Formula & Space group & Case & Theory & Remark & Result \\
\hline
rhombohedral Ge5SiSn4 & R3m, rhombohedral & - & PBEsol & - & electronic density of states near the Fermi level (within about 0.2 eV) 0.112 states/eV per atom \\
orthorhombic Al4IrNi2Pt & Pmm2, orthorhombic & - & AM05 & doubtful: the k-mesh, or the interpolation on it, may be too coarse & electronic density of states near the Fermi level (within about 0.2 eV) 0.339 states/eV per atom \\
dhcp Pd & P6_3/mmc, hexagonal & +1.6% uniaxial strain along [11-20] & LAK & - & electronic density of states near the Fermi level (within about 0.2 eV) 2.186 states/eV per atom; Fermi-surface average of vF 2.264 10⁵ m/s; energy difference ΔE with respect to the unstrained lattice -0.551 meV/atom; uniaxial stress (+ tensile, − compressive) -0.540 GPa \\
orthorhombic Ta2TiW3 & Amm2, orthorhombic & - & r2SCAN & - & electronic density of states near the Fermi level (within about 0.2 eV) 0.886 states/eV per atom; orientationally averaged unscreened plasma frequency 6.190 eV; directionally averaged resistivity–mean free path product 7.181 10⁻¹⁶ Ω m² \\